{"compound": "polar orthorhombic (Pca21) ZrO₂ with Ga on 3.12% of the cation sites and F on 1.56% of the anion sites", "system": "stress-free cell, one SQS of composition Zr₃₁GaO₆₃F, uniform +P to -P reversal, polar ↔ spacer layers", "method": "r²SCAN", "remark": "not checked against measurements", "reaction energy of polarization switching, E_final − E_initial, without dopant rearrangement [meV per formula unit]": 15.2, "switched charge density along c divided by two (Ps) [μC/cm²]": 47.8}
{"compound": "ZrO₂:Sb (Pca2₁, 12.5% cation-site substitution, 3.12% of O sites vacant for charge balance)", "system": "zero stress, single Zr₂₈Sb₄O₆₂ SQS, homogeneous polarization switching via the tetragonal phase", "method": "GGA-PBEsol", "remark": "not checked against measurements", "reaction energy of polarization switching, E_final − E_initial, without dopant rearrangement [meV per formula unit]": 24.3, "switched charge density along c divided by two (Ps) [μC/cm²]": 37.6}
{"compound": "HfO₂:Mg (Pca2₁, 3.12% cation-site substitution, 1.56% of O sites vacant for charge balance)", "system": "(001)-oriented film at +3% epitaxial strain, biaxial, one Hf₃₁MgO₆₃ special quasirandom structure, uniform switching through the t-phase", "method": "r²SCAN+rVV10", "remark": "not checked against measurements; the tetragonal structure is no minimum here, so the path may pass by others", "reaction energy of polarization switching, E_final − E_initial, without dopant rearrangement [meV per formula unit]": 8.8, "switched charge density along c divided by two (Ps) [μC/cm²]": 37.9}
{"compound": "ZrO₂:Yb (Pca2₁, 12.5% cation-site substitution, 3.12% of O sites vacant for charge balance)", "system": "zero stress, single Zr₂₈Yb₄O₆₂ SQS, homogeneous polarization switching via the tetragonal phase", "method": "r²SCAN+rVV10", "remark": "not checked against measurements", "reaction energy of polarization switching, E_final − E_initial, without dopant rearrangement [meV per formula unit]": 0.4, "switched charge density along c divided by two (Ps) [μC/cm²]": 36.0}
{"compound": "Pca21-phase Hf₀.₅Zr₀.₅O₂ with scandium on 6.25% of its cation sites, 1.56% of its O sites vacant to compensate and a further 1.56% vacant without compensation", "system": "stress-free cell, one SQS of composition Hf₁₅Zr₁₅Sc₂O₆₂, uniform +P to -P reversal, polar ↔ spacer layers", "method": "r²SCAN", "remark": "not checked against measurements", "reaction energy of polarization switching, E_final − E_initial, without dopant rearrangement [meV per formula unit]": 17.9, "switched charge density along c divided by two (Ps) [μC/cm²]": 46.4}
{"compound": "HfO₂:Bi (Pca2₁, 6.25% cation-site substitution, 1.56% of O sites vacant for charge balance)", "system": "stress-free cell, one SQS of composition Hf₃₀Bi₂O₆₃, uniform +P to -P reversal, polar ↔ spacer layers", "method": "LDA", "remark": "not checked against measurements", "reaction energy of polarization switching, E_final − E_initial, without dopant rearrangement [meV per formula unit]": 28.1, "switched charge density along c divided by two (Ps) [μC/cm²]": 51.6}
{"compound": "polar orthorhombic Hf₀.₂₅Zr₀.₇₅O₂ (S.G. 29, Pca21), 4.69% O site vacancies, uncompensated", "system": "stress-free cell, one SQS of composition Zr₂₄Hf₈O₆₁, uniform +P to -P reversal, polar ↔ spacer layers", "method": "GGA-PBEsol", "remark": "not checked against measurements; an electronic state is unsure", "reaction energy of polarization switching, E_final − E_initial, without dopant rearrangement [meV per formula unit]": 21.2}
{"compound": "polar orthorhombic (Pca21) ZrO2 with In on 3.12% of the cation sites and Nb on 3.12% of the cation sites", "system": "stress-free, one quasi-random Zr30InNbO64 cell, uniform polarization reversal with the polar and spacer layers swapping roles", "method": "r²SCAN+rVV10", "remark": "not checked against measurements", "reaction energy of polarization switching, E_final − E_initial, without dopant rearrangement [meV per formula unit]": -0.3, "switched charge density along c divided by two (Ps) [μC/cm²]": 53.5}
{"compound": "polar o-Hf₀.₅Zr₀.₅O₂ with 6.25% of the cations replaced by Ti", "system": "(001) film with εxx = εyy = 0% in the film plane, one Hf₁₅Zr₁₅Ti₂O₆₄ SQS supercell, homogeneous reversal, former spacer layers carrying the polarization afterwards and former polar layers acting as spacers", "method": "r²SCAN", "remark": "not checked against measurements", "reaction energy of polarization switching, E_final − E_initial, without dopant rearrangement [meV per formula unit]": 0.0, "switched charge density along c divided by two (Ps) [μC/cm²]": 50.2}
{"compound": "ZrO₂:Ca (Pca2₁, 3.12% cation-site substitution, 1.56% of O sites vacant for charge balance)", "system": "(001)-oriented film at +3% epitaxial strain, biaxial, one Zr₃₁CaO₆₃ special quasirandom structure, uniform switching through the t-phase", "method": "LDA", "remark": "not checked against measurements; the tetragonal structure is no minimum here, so the path may pass by others", "reaction energy of polarization switching, E_final − E_initial, without dopant rearrangement [meV per formula unit]": 8.3, "switched charge density along c divided by two (Ps) [μC/cm²]": 42.1}
{"compound": "polar orthorhombic (Pca21) HfO2 with Gd on 12.5% of the cation sites and Ta on 12.5% of the cation sites", "system": "stress-free, one quasi-random Hf24Gd4Ta4O64 cell, uniform polarization reversal with the polar and spacer layers swapping roles", "method": "r²SCAN", "remark": "not checked against measurements", "reaction energy of polarization switching, E_final − E_initial, without dopant rearrangement [meV per formula unit]": -9.8, "switched charge density along c divided by two (Ps) [μC/cm²]": 50.0}
{"compound": "orthorhombic Pca2_1 HfO₂ with La and Ce on 6.25% and 3.12% of the cation sites and compensating V_O on 1.56% of the O sites", "system": "stress-free cell, one SQS of composition Hf₂₉La₂CeO₆₃, uniform +P to -P reversal, polar ↔ spacer layers", "method": "r²SCAN+rVV10", "remark": "not checked against measurements", "reaction energy of polarization switching, E_final − E_initial, without dopant rearrangement [meV per formula unit]": 19.3, "switched charge density along c divided by two (Ps) [μC/cm²]": 45.4}
{"compound": "Hf₀.₅Zr₀.₅O₂:Al (Pca2₁, 6.25% cation-site substitution, 1.56% of O sites vacant for charge balance)", "system": "(001)-oriented film at +2% epitaxial strain, biaxial, one Hf₁₅Zr₁₅Al₂O₆₃ special quasirandom structure, uniform switching through the t-phase", "method": "r²SCAN+rVV10", "remark": "not checked against measurements; the tetragonal structure is distorted", "reaction energy of polarization switching, E_final − E_initial, without dopant rearrangement [meV per formula unit]": 30.9, "switched charge density along c divided by two (Ps) [μC/cm²]": 34.9}
{"compound": "HfO₂:Sr (Pca2₁, 3.12% cation-site substitution, 1.56% of O sites vacant for charge balance)", "system": "stress-free cell, one SQS of composition Hf₃₁SrO₆₃, uniform +P to -P reversal, polar ↔ spacer layers", "method": "LDA", "remark": "not checked against measurements", "reaction energy of polarization switching, E_final − E_initial, without dopant rearrangement [meV per formula unit]": 23.3, "switched charge density along c divided by two (Ps) [μC/cm²]": 52.3}
{"compound": "polar o-Hf₀.₂₅Zr₀.₇₅O₂ with 6.25% of the cations replaced by Ce", "system": "stress-free cell, one SQS of composition Zr₂₃Hf₇Ce₂O₆₄, uniform +P to -P reversal, polar ↔ spacer layers", "method": "LDA", "remark": "not checked against measurements", "reaction energy of polarization switching, E_final − E_initial, without dopant rearrangement [meV per formula unit]": -1.1, "switched charge density along c divided by two (Ps) [μC/cm²]": 53.6}
{"compound": "HfO₂:Ce in the polar orthorhombic phase at 12.5% cation substitution, the dopants filling adjacent (100) cation planes in turn", "system": "stress-free Hf₂₈Ce₄O₆₄ supercell, uniform polarization switching with interchange of the polar and nonpolar layers", "method": "r²SCAN", "remark": "not checked against measurements", "reaction energy of polarization switching, E_final − E_initial, without dopant rearrangement [meV per formula unit]": -0.1, "switched charge density along c divided by two (Ps) [μC/cm²]": 48.7}
{"compound": "polar o-HfO₂ with 6.25% of the cations replaced by Ce", "system": "(111) film with εxx = εyy = +1% in the film plane, one Hf₃₀Ce₂O₆₄ SQS supercell, homogeneous reversal, former spacer layers carrying the polarization afterwards and former polar layers acting as spacers", "method": "r²SCAN", "remark": "not checked against measurements", "reaction energy of polarization switching, E_final − E_initial, without dopant rearrangement [meV per formula unit]": 0.0, "switched charge density along c divided by two (Ps) [μC/cm²]": 47.2}
{"compound": "polar orthorhombic (Pca21) Hf0.5Zr0.5O2 with Ge on 3.12% of the cation sites and uncompensated vacancies on 3.12% of the O sites", "system": "stress-free, one quasi-random Zr16Hf15GeO62 cell, uniform polarization reversal with the polar and spacer layers swapping roles", "method": "GGA-PBEsol", "remark": "not checked against measurements", "reaction energy of polarization switching, E_final − E_initial, without dopant rearrangement [meV per formula unit]": -0.4, "switched charge density along c divided by two (Ps) [μC/cm²]": 50.7}